Simulation summary

When CaMg4Sn2 in No. 136 is calculated with r²SCAN, the states at the Fermi level is 0.36 per eV per atom. When half-Heusler AuPbY is calculated with HSE06, the calculated band gap with spin-orbit coupling is 0.00 eV.